We ran r2SCAN-D4//PBE0-D3(BJ) on the gas-phase reaction Cr(CO)5(OH2) → Cr(CO)5 + H2O (remark: this method missed its lab check; a structure keeps a stray imaginary mode) and found that its bond dissociation energy at 298 K (as an enthalpy) is 79.4 kJ mol⁻¹.
We ran B2GP-PLYP-D3(BJ)//ωB97X-D3(BJ) on the gas-phase dissociative ionization e⁻ + GaClI2 → GaClI⁺ + I + 2 e⁻ (remark: not checked against measurements) and found that its 0 K thermochemical threshold energy is 10.54 eV.
When a free-standing (11-20)-cut membrane of corundum-structured Al₂O₃ (R-3c) comprising 6 cationic layers (indices for (a, b, c) = (4.8, 4.8, 13.0) Å, 2 NH₃(ads) per 36 Å² on each side) is calculated with r2SCAN on r2SCAN+rVV10 geometries (remark: not checked against measurements; sensitive to the arrangement of H), the vacuum-level difference ΔE_vac between the two sides (absolute value) is 0.00 eV.
We ran r2SCAN meta-GGA on an O atom (bonded to 3 In and 1 Zn; 2.97 Å from the defect) at interstitial H (charge +1; as a hydroxyl; nearest metals Zn at 2.5 Å, In at 2.5 Å, In at 2.7 Å, In at 2.7 Å and In at 2.8 Å) in amorphous In-Zn oxide (In:Zn = 1:2) (remark: such values missed their lab check; a learned potential made the glass) and found that its NQCC C_Q for ¹⁷O is 2.58 MHz and its EFG asymmetry parameter η is 0.47.
When one Pd adatom on freestanding intact graphene with the in-plane lattice expanded by 6% biaxially is calculated with HSE06+rVV10 on r2SCAN+rVV10 geometries (remark: not checked against measurements), the cross-layer diffusion barrier starting at the landing site is 5.70 eV.
When an adatom of Sn on free-standing monolayer SnSe (puckered) is calculated with r2SCAN+rVV10 + SOC (remark: an unsure charge correction; such values missed their lab check), the ε(-/2-) − Ev is 1.41 eV, the Ec − ε(-/2-) is -0.11 eV and the charge-state transition energy E(-1/-2) on the absolute vacuum scale is -3.23 eV.
We ran rev-vdW-DF2//r2SCAN+rVV10 on the reaction SiH2* → SiH* + H* (decomposition of an adsorbed fragment; the group's H moves to a surface Si atom that is two bonds from its site) bridging the two atoms of one dimer (Si and Si) on otherwise adsorbate-free Si(001)-2×1 at +3.0% in-plane strain (2.51 nm² surface cell) (remark: r2SCAN+rVV10 missed its lab check on barriers; a bare dimer is flat rather than buckled in some state; on this stretched face a flat dimer may be lower; the path was followed in a higher electronic state) and found that its energy barrier is 1.07 eV and its activation energy for the back reaction is 0.84 eV.
When an O atom (bonded to 1 In, 1 Ga and 2 Zn; 3.45 Å from the defect) at interstitial H (charge -1; as H on metal; nearest metals Ga at 1.7 Å, Zn at 1.7 Å, Ga at 2.5 Å, Zn at 2.7 Å and Ga at 3.0 Å) in amorphous 1:2:1 indium-gallium-zinc oxide is calculated with LAK on r2SCAN geometries (remark: such values missed their lab check; a learned potential made the glass; usually not the lowest form at this charge; includes a lasting rearrangement of the glass), the NQCC C_Q for ¹⁷O is -3.96 MHz.
We ran DFT (PBEsol) on Ni substituting for Si at the Σ5 (310)[001] symmetric tilt grain boundary in fluorite NiSi2 (one antisite atom per 0.92 nm²) (remark: not checked against measurements) and found that its solute segregation energy to the energetically preferred site from a substitutional site in bulk NiSi₂ (negative if bound) is 0.19 eV.
When an N atom (bonded to N, and to Si and Ti of the surface) of intact adsorbed N2O on clean (001)-oriented C54 TiSi₂ surface (adsorption density 0.64 nm⁻²) is calculated with r2SCAN ΔSCF on r2SCAN+rVV10 geometries (remark: its lab check passed, but had no case like this; the thin slab distorts; the surface is metastable, as it has a lower form; at best metastable, as a reacted form is lower), the N 1s core-level binding energy relative to EF (calibrated against one experimental peak) is 397.38 eV.
We ran HSE06 hybrid DFT on interstitial C in diamond-cubic Ge [Fd-3m] (net spin 1 μB at charge +1 and 0 μB at charge 0) (remark: the spin is unsure) and found that its mass-weighted structural difference ΔQ = (Σ mi ΔR_i²)^½ between charge states +1 and 0 is 2.53 amu^½ Å and its maximum displacement of any atom between the q = +1 and q = 0 geometries is 0.39 Å.
When the point defect Zn_Si in β-silicon nitride (q = -2, defect density 1×10²⁰ cm⁻³, without phonon-carrier scattering, orientational average) is calculated with HSE06 (partly with r2SCAN force constants) + T-matrix and Boltzmann transport (remark: the same calculation in r2SCAN missed its lab check on dopants that give free carriers; the defect's scattering is probably a little low; may not be converged in the phonon mesh; this method makes the pure crystal's conductivity far too high; a defect's relative effect may be much too large), the lattice thermal conductivity suppression (1 − κL/κL,0) at 300 K is 62 %.
When one triplet O2 molecule in amorphous carbon hydrogenated to 36 at.% H (model composition C₉₆H₅₄) (site: one cell's bottleneck, ring: 26 C, center to nearest atom of undisturbed glass: 1.43 Å, shortest contact: O–H 1.70 Å) is calculated with r2SCAN+rVV10 (remark: not checked against measurements; the glass is a bond-switching model; the search can miss sites where the gas takes an electron or reacts), the permeation activation energy EP (maximum along the most favorable pathway through the glass, measured from the free gas) is 1.64 eV and the ΔZPE (permeation barrier) is 0.05 eV.
When B_Ga-Nᵢ in gallium(III) nitride (GaN) (lowest-energy structure taken separately for each charge) is calculated with r2SCAN meta-GGA (remark: not checked against measurements), the V_rel (q = 0) is -1.4 Å³, the slope of the defect formation energy versus biaxial strain in the (001) plane (tensile positive) for charge state 0 is -52 meV/%, the rate of change of the formation energy with uniaxial-stress tensile strain along [100], q = 0, lowest value over orientations is -71 meV/% and the rate of change of the formation energy with uniaxial-stress tensile strain along [100], q = 0, highest value over orientations is 89 meV/%.
When the band of the Si-O stretch of OH bonded to Si (mixed with the motion of the slab's own bonds; 2 modes per cell) at the reacting site after the step O-H* + O-SiMe2(NMe2)* → (O)2SiMe2* + HNMe2 (earlier: SiMe2(NMe2)2 binds at O-H and loses NMe2 as HNMe2) on a-SiO₂ with 4.1 surface OH sites per nm² (cell area 1.5 nm²) is calculated with r2SCAN+rVV10 (remark: not checked against measurements; one small patch, and a learned potential made the glass; the product may have lower forms), the infrared intensity per cell for polarization perpendicular to the surface is 110 km/mol.
We ran harmonic transition-state theory on rev-vdW-DF2 on the reaction (EtCp)* → cyclo[C(CHCH3)CHCHCHCH]* + H* on Al/Ni-terminated NiAl(110) (remark: this method missed its lab check on barriers) and found that its 200 °C forward rate constant, log10(k/s⁻¹) is 5.9, its 300 °C forward rate constant, log10(k/s⁻¹) is 7.1, its 400 °C forward rate constant, log10(k/s⁻¹) is 8.0 and its log10 of the reverse rate coefficient in s⁻¹ per surface site at 300 °C, for unit coverages of the reacting species is 8.0.
When AA-stacked bilayer WS₂ (parallel, AbA AbA) (with -4% biaxial strain applied, stacking notation starts at the bottom, capitals mark anions) is calculated with optB86b-vdW (remark: not checked against measurements; sensitive to the choice of valence shells), the total energy relative to the AbA BcB configuration is 56.47 meV per unit cell and the vdW gap d_vdW (atomic plane to atomic plane) is 3.646 Å.
When the metal with the most spin at interstitial H (charge 0; with a neutral H atom or a hole on O) in amorphous 4:1:1 indium-gallium-zinc oxide is calculated with HSE06 on r2SCAN geometries (remark: a learned potential made the glass; the isotropic part lacks core polarization; such forms are almost never the stable ones; most sites ionize in HSE06), the isotropic ⁶⁷Zn hyperfine coupling (mean over 4 sites where that is Zn) is -36.0 MHz, the isotropic ⁶⁷Zn hyperfine coupling (lowest of 4 sites where that is Zn) is -80.0 MHz, the isotropic ⁶⁷Zn hyperfine coupling (highest of 4 sites where that is Zn) is 29.0 MHz and the scatter (1σ) of the isotropic ⁶⁷Zn hyperfine coupling (over 4 sites where that is Zn) is 46 MHz.
We ran rev-vdW-DF2 on the NH₂(ads) layer on hex-MoSi₂(10-11) (Si-term.) (surface cell area 1.07 nm²) (remark: the surface itself rearranges; lies above a mixture of thinner and denser layers in rev-vdW-DF2) and found that its surface work function at 5.6 adsorbates/nm² is 2.71 eV and its Bader net charge per adsorbed species (mean) at 5.6/nm² is -0.76 e.
When gaseous MoH2F3⁺ (triplet, rearranged, cation of: trifluorodihydridomolybdenum) is calculated with ωB97X-D3(BJ), the closest Mo-H distance is 1.963 Å and the closest Mo-F distance is 1.801 Å.
We ran PBEsol ΔSCF on r2SCAN+rVV10 geometries on an F atom (bonded to F; one of 2 alike) of gaseous fluorine (F2) (in the isolated-molecule limit) and found that its F 1s binding energy (referenced to the vacuum level, calibrated to one measured line) is 696.84 eV and its F 1s binding energy minus that of F bonded to H in gaseous HF is 2.53 eV.
When HfPtAl intermetallic [P-62m, hexagonal] (after r2SCAN structural relaxation) is calculated with HSE06 + Boltzmann transport with a constant mean free path (remark: not checked against measurements), the transverse ordinary magnetoresistance Δρ/ρ0 (three-axis mean, B × mean free path = 100 T·nm) is 0.82 %, the transverse ordinary magnetoresistance Δρ/ρ0 (three-axis mean, B × mean free path = 1000 T·nm) is 27 %, the orbital contribution to the longitudinal magnetoresistance at Bλ = 100 T nm, averaged over x, y and z is 0.43 % and the orbital contribution to the longitudinal magnetoresistance at Bλ = 1000 T nm, averaged over x, y and z is 10 %.
When the reaction O-H* + Ru(EtCp)(NC4H4) → O-Ru(EtCp)* + pyrrole (Ru(EtCp)(NC4H4) = (ethylcyclopentadienyl)(pyrrolyl)ruthenium) on hydroxylated ZrO₂(-111) in the monoclinic phase, with 4.5 bridging OH/nm² (1.33 nm² supercell) is calculated with optB88-vdW//r2SCAN+rVV10 (remark: not checked against measurements), the reaction energy to the adsorbed products, relative to the separated reactants is -1.23 eV, the E(separated products) − E(separated reactants) is -0.10 eV, the net reaction energy with reactants and products at infinite separation and the surface annealed is -0.19 eV and the energy required to desorb the gaseous product is 1.13 eV.
When the 180° domain wall on (100) in polar orthorhombic (Pca21) Hf0.5Zr0.5O2 (with the tetragonal pattern kept and the polar layers in register, cations ordered in planes that alternate along c, at -1% biaxial strain across the polar axis) is calculated with r2SCAN+rVV10, the Hf mean bond length (domain interior) is 2.135 Å, the Zr mean bond length (domain interior) is 2.150 Å, the ⟨d(Hf)⟩ at the DW is 2.131 Å, the ⟨d(Zr)⟩ at the DW is 2.144 Å, the average Hf bond length at the saddle point of domain-wall motion is 2.159 Å and the average Zr bond length at the saddle point of domain-wall motion is 2.133 Å.
When the reaction cyclo[C(CH2CH3)CH2CH2CHCH]* → EtCpH* + H* on Si-terminated CoSi2(111) (EtCpH: 1-ethylcyclopentadiene) is calculated with r2SCAN+rVV10//rev-vdW-DF2 (remark: not checked against measurements), the surface reaction energy ΔE, each adsorbate in its own cell is -0.07 eV.
We ran r2SCAN+rVV10 on one HCl molecule in amorphous SiOCN with 11% H (modelled as Si40O40N18C10H14) (at one cell's bottleneck, in a ring of 7 Si, 2 N and 5 O atoms, centred 1.75 Å from the nearest atom of the undisturbed glass, closest contact H to O 1.84 Å, at the transition state) (remark: the glass is a bond-switching model; for the intact gas, which may also react with the glass) and found that its q_Bader(molecule) is 0.00 e, its bond length of the molecule is 1.305 Å, its maximum displacement d_max of any glass atom is 1.53 Å and its glass strain energy is 1.86 eV.
When rocksalt MgO with 2 Mg replaced by Be in a supercell of 16 formula units (lowest arrangement found, stress-free, space group Cc, pseudocubic axes a ≤ b ≤ c, single domain at 0 K and fixed strain) is calculated with DFT-LDA (remark: the same calculation in r2SCAN+rVV10 missed its lab check; r2SCAN+rVV10 misses the rise in permittivity seen in real (Be,Mg)O films), the smallest eigenvalue of the static dielectric tensor is 9.24, the middle eigenvalue of ε_static is 9.91 and the largest principal static dielectric constant is 10.1.
When the gas-phase reaction Zr(NMe2)(OMe)3 → Zr(OMe)3 + NMe2 is calculated with a collision-limit estimate on CCSD(T)//PBE0-D3(BJ) (remark: not checked against measurements), the log10 of the upper limit to the high-pressure-limit rate constant (s⁻¹) at 200 °C is -19.6, the log10 of the upper limit to the high-pressure-limit rate constant (s⁻¹) at 300 °C is -12.8 and the log10 of the upper limit to the high-pressure-limit rate constant (s⁻¹) at 400 °C is -7.9.
When P at the Σ5 (001) twist grain boundary in fcc Ir (most stable site, one solute atom per 0.74 nm²) is calculated with r2SCAN meta-GGA, the distance from the P solute to the nearest Ir atom is 2.25 Å, the Bader charge of solute P is 0.25 e and the Voronoi atomic volume of segregated P is 14.3 Å³.
We ran LAK on r2SCAN geometries on an In atom (neighbours O at 2.10, 2.12, 2.14, 2.22, 2.36 and 2.46 Å; nearest metal Zn at 3.07 Å; 3.0 Å from the defect) at an O vacancy (charge +2; the missing O was bonded to 2 In and 1 Ga; nearest metals In at 2.5 Å, Ga at 3.0 Å, In at 3.0 Å, Zn at 3.1 Å and In at 3.3 Å) in amorphous InGaZnO4 of low density (5.53 g/cm³) (remark: such values missed their lab check, which had only other elements; a learned potential made the glass) and found that its quadrupole coupling constant C_Q of ¹¹⁵In is 284 MHz and its EFG asymmetry parameter η is 0.07.
We ran r2SCAN ΔSCF on Si on Hf's site in HfSiO4 [I41/amd] (charge 0, atom: O with 2 Si at 1.65 to 1.77 Å and 1 Hf at 2.16 Å, 1.8 Å from the defect) (remark: such values missed their lab check) and found that its O 1s core-level shift (CLS) referenced to the ideal bulk crystal is 1.24 eV, its initial-state component of the oxygen 1s XPS chemical shift, referenced to the defect-free host is 0.95 eV and its core-hole screening component of the oxygen 1s XPS chemical shift vs. the defect-free crystal is 0.29 eV.
When MoCl5 adsorbed on a full inhibitor layer of aniline (bound by aniline + OH* → C6H6N* + H2O; 4.2 per nm²) on Cu₂O(100) with a bridging OH density of 5.6 nm⁻², as a model of the native oxide on Cu (1.43 nm² supercell) is calculated with transition-state theory on rev-vdW-DF2//r2SCAN+rVV10 (remark: not checked against measurements; the adsorbed precursor is ionized, so this holds only at about one per cell; with estimated vibrations), the activation energy of non-dissociative desorption at 400 °C (Arrhenius) is 0.61 eV, the log10 k_des (k_des in s⁻¹) for desorption of the intact molecule at 250 °C is 10.7, the log10 k_des (k_des in s⁻¹) for desorption of the intact molecule at 400 °C is 12.0 and the log10 k_des (k_des in s⁻¹) for desorption of the intact molecule at 550 °C is 12.8.